First-principles data

| crystal | space group | method | result |
|---|---|---|---|
| CsYb3Se4 | P6_3/mmc | r2SCAN+rVV10 | total spin magnetization with SOC 0.42 μB per formula unit |
| gamma-NiB4O7 | - | r2SCAN+U | calculated energy band gap 3.79 eV |
| CrB-type NbB | Cmcm | r2SCAN | (ρλ)_max (worst transport axis) 19.0 ×10⁻¹⁶ Ω m² |
| K2ZnAt4O12·2H2O | C2 | r2SCAN | energy above hull (E_hull) 0.0 meV atom⁻¹; mass density 6.07 g/cm³; formation energy with SOC -0.798 eV atom⁻¹ |